Calculated properties

1. bare (110)-oriented molybdenum surface, Cl atom (bonded to Ta) of intact adsorbed TaCl5, adsorbate coverage of 0.89 per nm²: r2SCAN+rVV10 (remark: at best metastable, as a reacted form is lower) Cl–Ta bond length 2.39 Å, z coordinate relative to the highest non-hydrogen atom of the slab without adsorbate 4.7 Å
2. dried amorphous SiO2 surface with strained, exposed Si and a free OH density of 1.4 nm⁻², Cl atom (bonded to Ta; one of 5 alike) of intact adsorbed TaCl5, adsorbate coverage of 0.69 per nm²: r2SCAN+rVV10 (remark: one small patch, and a learned potential made the glass; the surface is metastable, as it has a lower form; at best metastable, as a reacted form is lower; a bond of the surface opens) Cl–Ta bond length 2.31 Å, z coordinate relative to the highest non-hydrogen atom of the slab without adsorbate 2.4 Å
3. O-precovered Ru(0001) (0.25 ML, hcp sites, 2×2), Cl atom (bonded to Ta; one of 2 alike) of intact adsorbed TaCl5, adsorbate coverage of 0.99 per nm²: r2SCAN+rVV10 Cl–Ta bond length 2.33 Å, z coordinate relative to the highest non-hydrogen atom of the slab without adsorbate 3.7 Å